## rutile titanium dioxide [P42/mnm], -3% equibiaxial strain in (100)
GFN1-xTB (tight binding) results
energy relative to the unstrained cell: 13.16 meV/atom
mean in-plane stress, positive in tension: -7.636 GPa

## alpha-alane (AlH3), +2% [0001] uniaxial strain
PET-OMAD-S (machine-learned potential) results
energy relative to the unstrained cell: 0.784 meV/atom
uniaxial stress, positive in tension: 1.706 GPa

## wurtzite magnesium sulfide, -1.6% equibiaxial strain in (0001)
PET-OMat-S (machine-learned potential) results
energy relative to the unstrained cell: 3.157 meV/atom
mean in-plane stress, positive in tension: -1.437 GPa

## Ba2RuNbO6 [P4/mmm], -1.5% equibiaxial strain in (110)
DFT (LDA) results
remark: doubtful
energy relative to the unstrained cell: 7.296 meV/atom
mean in-plane stress, positive in tension: -5.957 GPa

## zinc aluminate spinel [Fd-3m], -2.4% equibiaxial strain in (001)
rigid-ion Morse (force field) results
energy relative to the unstrained cell: 8.292 meV/atom
mean in-plane stress, positive in tension: -6.136 GPa

## Hf3ZrSe8, sheet, +6% uniaxial strain along a shortest lattice vector
PET-MAD-S 1.6 (machine-learned potential) results
energy relative to the unstrained cell: 26.37 meV/atom
uniaxial stress, positive in tension: 3.341 N/m

## TaMnCoAl [F-43m], +1.5% uniaxial strain along [110], other dimensions held
DFT-r2SCAN results
remark: doubtful: it includes the strain energy of another functional's geometry
energy relative to the unstrained cell: 10.04 meV/atom

## Ge2Si3C3Sn2 [R3m], +1.6% equibiaxial strain in (0001)
MACE-MPA-0 (machine-learned potential) results
energy relative to the unstrained cell: 4.924 meV/atom
mean in-plane stress, positive in tension: 2.792 GPa

## ordered BeI1.25Br0.75 [P1], -1.5% (001) biaxial strain, out-of-plane dimension fixed
PBE+D3(BJ) results
energy relative to the unstrained cell: 1.223 meV/atom
mean in-plane stress, positive in tension: -0.377 GPa

## Co3NiGe4 [R3], +1.6% biaxial strain in the (0001) plane, other dimensions held
DFT-PBEsol results
energy relative to the unstrained cell: 7.380 meV/atom
mean in-plane stress, positive in tension: 5.809 GPa

## NaCdSb [Pnma], -2.4% equibiaxial strain in (100)
SevenNet-0 (machine-learned potential) results
energy relative to the unstrained cell: 4.638 meV/atom
mean in-plane stress, positive in tension: -1.133 GPa

## silver, +1% [001] uniaxial strain
EAM (force field) results
energy relative to the unstrained cell: 0.296 meV/atom
uniaxial stress, positive in tension: 0.563 GPa